{"formula": "N_O defect in a-In-Ga-Zn-O with a cation ratio of In:Ga:Zn = 3:1:2", "case": "O site, defect-free cell: d(O–Zn) = 1.93, 2.22 Å, d(O–In) = 2.17, 2.26 Å", "xc": "HSE06", "remark": "a learned potential made the glass; not checked against measurements, and a related check on crystals missed; a single hole may be bound too weakly; one site in one model", "transition level below conduction band (+1/0) [eV]": 0.48, "transition level below conduction band (0/-1) [eV]": 0.39, "transition level above valence band (+1/0) [eV]": 1.53, "transition level above valence band (0/-1) [eV]": 1.62}
{"formula": "missing oxygen atom in amorphous In-Ga-Zn oxide with In, Ga and Zn in the atomic ratio 4:1:1", "case": "site mean", "xc": "HISS", "remark": "a learned potential made the glass; not checked against measurements; leaves out sites that trap nothing, so probably too deep for the whole film; some of its traps are shallow in r2SCAN, and may ionise in a larger cell", "transition level below conduction band (+2/0) [eV]": -0.11, "transition level below conduction band (+2/0, after any downhill hop at each charge) [eV]": -0.35, "transition level below conduction band (+2/0, with both charges kept at one site) [eV]": 0.07}
{"formula": "O interstitial in amorphous In-Zn-O (In:Zn = 2:1)", "case": "site of a peroxide dumbbell at defect charge 0, one O lying 2.08 Å from Zn and 2.18 and 2.44 Å from two In, its partner 2.26 and 2.27 Å from two In", "xc": "HISS", "remark": "a learned potential made the glass; not checked against measurements, and a related check on crystals missed; one site in one model; includes a lasting rearrangement of the glass", "transition level below conduction band (0/-2) [eV]": 1.25, "transition level above valence band (0/-2) [eV]": 1.58}
{"formula": "F_O defect in a-In-Ga-Zn-O with a cation ratio of In:Ga:Zn = 1:3:6", "case": "O site, d(Ga–O) = 1.82, 1.90 Å and d(Zn–O) = 2.02 Å in the defect-free cell", "xc": "r2SCAN", "remark": "a learned potential made the glass; not checked against measurements; one site in one model; in a larger cell the conduction band may take its electrons; a lower form of another sort isn't counted", "transition level below conduction band (+1/-1) [eV]": -0.73}